Computed values

Formula; Space group; Case; Theory; Remark; Smallest-magnitude principal value of the ²⁷Al hyperfine tensor [MHz]; Intermediate-magnitude principal component of A(²⁷Al) [MHz]; Largest-magnitude principal value of the ²⁷Al hyperfine tensor [MHz]
wurtzite AlN; P63mc; Si on Al's site next to a vacancy of Al, charge 0, spin 1, about C1 symmetry, nucleus: Al with 4 N at 1.87 to 1.90 Å, 1.87 Å from the atom with the most spin; HSE06; the isotropic part lacks core polarization; -13.2; -14.6; -14.9
α-Al2O3; -; (Hf_Al + Cl_O) complex, charge +1, spin 1/2, about C1 symmetry, nucleus: Al with 6 O at 1.84 to 2.00 Å, 3.48 Å from the atom with the most spin; HSE06; the isotropic part lacks core polarization; 23.8; 24.2; 28.5